Task: estimate the r2SCAN+rVV10 result for a germanium-for-tellurium substitution in ordered Mg0.75Cd0.25Te (P-43m) (alloy with ordered site occupancies).
Answer: net atomic charge of Ge from Bader analysis, defect charge state +4 0.38 e, net atomic charge of Ge from Bader analysis, defect charge state +2 0.06 e, net atomic charge of Ge from Bader analysis, defect charge state +1 -0.76 e, net atomic charge of Ge from Bader analysis, defect charge state 0 -1.15 e, net atomic charge of Ge from Bader analysis, defect charge state -1 -1.58 e and net atomic charge of Ge from Bader analysis, defect charge state -2 -1.94 e

Q: What does r2SCAN+rVV10 give for S/Ge(100), coverage 6.3 S nm⁻², adsorbed on the clean p(2×2) buckled-dimer reconstruction (1.28 nm² surface cell) (remark: a rebuilt layer, which a real surface needn't reach; this method missed its lab check on level shifts)?
A: The highest occupied energy level in the top half of the slab with respect to vacuum is -5.54 eV and the E_CBM − E_vac for the slab's top half is -5.16 eV.